DFT results

Formula  Space group  Case  Theory  Result
NaBaNb2O6  P4/mmm  Sr substituting for Ba, 16.7% Sr  r2SCAN  lattice constant a 5.687 Å; lattice constant c 4.029 Å; mean distance from the doped site to its 12 nearest neighbours 2.805 Å; change in volume per atom -0.420 %
Zn<sub>2</sub>Sr<sub>3</sub>Ba(110) slab  C2/m  t<sub>film</sub> = 12.8 Å  r2SCAN  surface energy 0.53 J/m2